| compound | symmetry | method | mean atomic volume [A^3/atom] |
|---|---|---|---|
| monoclinic Ag2Na3KP2 | Pm | r2SCAN | 23.3 |
| tetragonal BiNi9Mn2 | P4/mmm | r2SCAN | 12.0 |